Calculations on orthorhombic KCuZrF7 [Cmcm, orthorhombic] with r2SCAN meta-GGA yield a formation energy of -3.23 eV/atom.
With r2SCAN meta-GGA, we obtain for tetragonal Ba2Au4AlSi3 [P-4m2, tetragonal] a formation energy of -0.52 eV/atom.